## HfTaSe$_{4}$ (P2/m)
PBE+D3(BJ) results
ΔH$_{f}$: -1.04 eV per atom

## ordered In$_{0.5}$Ga$_{0.5}$As$_{0.25}$P$_{0.75}$ (Pm)
PBE+D3 results
ΔH$_{f}$: -0.33 eV per atom

## FeNiI4 (P21/m), sheet, 1 layer
rVV10 results
ΔH$_{f}$: -0.35 eV per atom

## BaCu$_{2}$O$_{2}$ (I4$_{1}$/amd)
PBEsol results
ΔH$_{f}$: -1.37 eV per atom

## Nb$_{2}$O$_{5}$ (Pmmn)
PBEsol results
ΔH$_{f}$: -2.73 eV per atom
measured: Nb2O5 (phase not stated): formation enthalpy -1900.8 kJ/mol (298 K)

## WMoIrCo$_{2}$Cu$_{3}$ (Pm)
vdW-DF-cx results
remark: doubtful: it includes the strain energy of another functional's geometry
ΔH$_{f}$: 0.12 eV per atom

## ordered Hf$_{0.5}$Ti$_{0.5}$Si$_{2}$ (Amm2)
PBEsol results
remark: doubtful: it includes the strain energy of another functional's geometry
ΔH$_{f}$: -0.65 eV per atom

## MgGeN$_{2}$ (P3m1)
PBEsol results
ΔH$_{f}$: -0.45 eV per atom